Simulation summary

HSE06+D3 run on In1 Si1 Te3 in No. 148 finished: calculated E_g^dir = 1.28 eV, mass density = 6.03 g cm⁻³, energy above the convex hull of competing phases = -74 meV/atom
DFT (r2SCAN) run on Cd3 Cs1 Li1 O4 in No. 11 finished: calculated E_g^dir = 1.01 eV
hybrid DFT (HSE06) run on TlLuO2 in R-3m finished: calculated E_g^dir = 2.17 eV, mass density = 10.49 g cm⁻³
DFT-PBE run on Eu1 F6 Gd1 Na1 in No. 143 finished: calculated E_g^dir = 0.06 eV